1. Sn4TeS7 (P3m1): MACE-MPA-0+D3(BJ) (machine-learned potential) incompressibility 36 GPa
2. PdHg<sub>6</sub> (R-3m): PET-OMat-S (machine-learned potential) incompressibility 11 GPa
3. MgZrPt (P-62m): DFT (r2SCAN) incompressibility 129 GPa
4. TiWCo<sub>6</sub> (Fm-3m): DFT (PBEsol) incompressibility 277 GPa
5. CrCo (Pm-3m): DFT (PBEsol) (remark: doubtful) incompressibility 243 GPa
6. NaBaHfNbO<sub>6</sub> (F-43m): SevenNet-l3i5+D3(BJ) (machine-learned potential) incompressibility 173 GPa
7. Ba<sub>3</sub>La<sub>6</sub>CoNi<sub>2</sub> (P-31m): DFT (PBEsol) incompressibility 21 GPa
8. PbGd2NiO5 (Immm): PET-OMat-S (machine-learned potential) incompressibility 127 GPa